Ba in the Ru matrix (T = 850 K) was studied in r2SCAN, where its segregation free energy at grain boundaries (ΔF_seg) equals -1.188 eV, its most negative segregation energy equals -2.738 eV and its volume misfit of the solute atom equals 12.670 Å³. a bilayer with WTe2 on top of WS2 was studied in HSE06 with r²SCAN's spin-orbit shift, where its calculated band gap Eg of WS2 equals 2.044 eV and its calculated band gap Eg of WTe2 equals 1.139 eV. Within r²SCAN+rVV10 with HSE06 band edges, the As2Se3(010)/ThOTe(001) heterointerface is found to have a valence band step from ThOTe to As2Se3 of -0.22 eV and a conduction band step from ThOTe to As2Se3 of 1.20 eV. Within r²SCAN+rVV10, the PrOI(001)/LaSeF(10-10) interface is found to have a work of separation per unit area of 0.48 J/m², a shortest film–substrate distance of 2.65 angstrom and an interface dipole (ID) of 0.59 eV.